| compound | space group | case | theory | remark | result | measured |
|---|---|---|---|---|---|---|
| rhombohedral ordered In0.8Al0.2As | R3m | - | r²SCAN | - | reciprocal of the direction-averaged inverse hole effective mass 0.081 m_e | - |
| monoclinic CsGeFBr2 | P21/m | - | LDA | - | E_f -1.90 eV per atom | - |
| monoclinic GePbSi2C3Sn | Cm | - | LDA | doubtful: it includes the strain energy of another functional's geometry | E_f 0.63 eV per atom | - |
| monoclinic AcCuF6 | C2/m | under an applied pressure of 7.5 GPa | r2SCAN+rVV10 | - | largest atomic spin magnetic moment 1.241 Bohr magnetons | - |
| half-Heusler TiCoSb | - | -2% [110] uniaxial strain | r2SCAN-L | - | strain energy 4.494 meV/atom; uniaxial tensile stress (negative in compression) -3.965 GPa | - |
| marcasite-type RuSb2 | Pnnm | - | GGA-PBEsol | without LO-TO splitting | highest-frequency Γ mode without LO–TO splitting 248 cm⁻¹ | - |
| rhombohedral Ga4Al3N7 | R3m | - | GGA-PBEsol | - | E_f -0.66 eV per atom | - |
| cubic W3Hg | Pm-3n | at the lattice parameters of Ta3Hg | GGA-PBEsol | - | lowest zone-center optical phonon frequency (negative if imaginary) 32.17 cm⁻¹ | - |
| hexagonal TiS2 | P63mc | under biaxial strain of +2.4% in the (0001) plane, other dimensions fixed | LDA | without LO-TO splitting | highest-frequency Γ mode without LO–TO splitting 381 cm⁻¹ | - |
| Mg2SeTe | P3m1 | +2.25% shear strain between [0001] and [1-100] | HSE06 | - | calculated E_g^dir 2.625 eV | - |
| Li3Te2 | P-3m1 | - | GGA-PBEsol | - | E_f -0.77 eV per atom | - |
| Ca2Cu2Ge2C | C2/m | - | PET-OMat-S (machine-learned potential) | - | V/N 17.9 A^3/atom | - |
| monoclinic ordered ZnSnSe1.5Te0.5 | Cm | - | GW (G0W0 from r2SCAN) | - | calculated energy gap 0.61 eV | - |
| tetragonal Ru2PtNi | P4mm | - | r²SCAN | - | E_f 0.03 eV per atom | - |
| C40 CrSi2 | - | (0001) biaxial strain, ε = -2% | HSE06 | - | cell parameter a 4.263 Å; lattice parameter c 6.347 Å; calculated density 5.394 g/cm3; mean nearest-neighbour (NN) spacing 2.446 Å; shortest Si–neighbor distance in the first coordination shell 2.445 Å; first-shell Si bond distance (max.) 2.466 Å | unstrained CrSi2 (C40, P6222): density 4910 kg/m³; unstrained CrSi2 (γ hP9, P6222): a = 4.42 Å |
| tetragonal CdIn2GeN4 | I-42m | - | GGA-PBEsol | - | Voigt–Reuss–Hill shear modulus 60.83 GPa; Young's modulus (Voigt–Reuss–Hill average) 160.2 GPa; C11 202.1 GPa; C12 119.8 GPa; C13 124.2 GPa; C33 175.7 GPa | - |
| tetragonal BeMgCd2Te4 | P-42m | - | r²SCAN | - | lowest zone-center optical phonon frequency (negative if imaginary) 39.01 cm⁻¹; mean high-frequency relative permittivity 6.709; static refractive index n(0) averaged over directions 2.590; refractive index difference n_e − n_o 0.025 | - |
| monoclinic SnPtS2SeTe | Cm | - | HSE06+D3(BJ) | - | V/N 21.7 A^3/atom | - |
| rhombohedral BAs | R-3m | - | GW (G0W0 from PBEsol) | - | calculated E_g^dir 2.734 eV | BAs (F-43m): smallest direct gap 4.12 eV (298 K, ellipsometry) |
| tetragonal BaNiSn3 | I4mm | (001) biaxial strain, ε = -2% | PBEsol+DMFT | - | largest paramagnetic-state d-shell local moment at long times 0.044 Bohr magnetons; largest unscreened (instantaneous) d-shell local moment 0.936 Bohr magnetons; mass enhancement factor 1.089 | - |
| HfZr2B6 | P6/mmm | - | GGA-PBEsol | - | bulk resistivity at room temperature 4.9 micro-ohm cm | - |
| RbAg2Cl3 | Immm | - | SCAN0 | - | calculated energy gap 3.81 eV | - |
| trigonal TaPtS3Se | P3m1 | - | r2SCAN+D3(BJ) | - | V/N 19.7 A^3/atom | - |
| tetragonal SrMoS4 | I41/a | - | r2SCAN+D3(BJ)-ATM | without LO-TO splitting | highest-frequency Γ mode without LO–TO splitting 495 cm⁻¹ | - |